Calculated properties

PBEsol gives As substituting for P in Ga2SbP (P-4m2) (1 out of 8) a unit cell dimension a of 4.086 Å, a unit-cell edge length c of 5.806 Å, an average of the 4 shortest interatomic distances from the doping site of 2.496 Å and a relative change in volume per atom of 0.763 %.

PBE gives Au substituting for Li in PtMg2Li (R-3m) (+2% biaxial strain in the (111) plane, 1/8 doping) a unit cell dimension a of 4.633 Å, a unit-cell edge length c of 11.04 Å, an average of the 8 shortest interatomic distances from the doping site of 2.797 Å and a relative change in volume per atom of 0.119 %.

PBEsol predicts that Mo substituting for W in HfWO5 (Pmma) (1 in 4) has a unit cell dimension a of 7.358 Å, a length of lattice vector b of 3.821 Å, a unit-cell edge length c of 6.201 Å, an average of the 6 shortest interatomic distances from the doping site of 1.899 Å and a relative change in volume per atom of -0.278 %.

LDA predicts that hexagonal palladium silicide has a unit cell dimension a of 6.415 Å, a unit-cell edge length c of 3.424 Å, a ρ_calc of 9.836 g/cm3, a mean NN distance of 2.434 Å and a shortest interatomic distance of 2.386 Å. In the lab, it shows a = 6.49, c = 3.45 Å (C22 type) and a density of 9.59 g/cm³.